DFT results

With hybrid DFT (HSE06), we obtain for 4H-Ag (-1% equibiaxial strain in (0001)) (remark: without LO-TO splitting) a maximum zone-center phonon frequency (no LO-TO splitting) of 150 cm⁻¹.
Calculations on Si₃C [Imm2] (-3% equibiaxial strain in (001)) with DFT (r2SCAN) (remark: without LO-TO splitting) yield a maximum zone-center phonon frequency (no LO-TO splitting) of 694 cm⁻¹.